r2SCAN+rVV10 with HSE06 band edges predicts that ScAlN2(110) [wurtzite (10-10)] covered by SiO2(100) [P4_12_12] has a valence-band edge of SiO2 above that of ScAlN2 of -2.31 eV and a conduction-band edge of SiO2 above that of ScAlN2 of 1.03 eV. r2SCAN+rVV10 with HSE06 band edges predicts that cubic CsPbBr3(100) covered by BaSnO3(100) has a valence-band edge of BaSnO3 above that of CsPbBr3 of -2.96 eV and a conduction-band edge of BaSnO3 above that of CsPbBr3 of -1.40 eV. r2SCAN+rVV10 gives Fm-3m NbC(100) on F-43m GaN(100) a shortest nearest-neighbour distance across the interface of 1.82 Å and an interface dipole barrier of -4.26 eV. r2SCAN+rVV10 with HSE06 band edges predicts that Im-3m W(100) on Fm-3m LiF(100) (remark: this method failed a lab check: a barrier's change between two metals on one substrate) has an Ec − EF at the interface of 4.39 eV and an EF − Ev at the interface of 7.46 eV.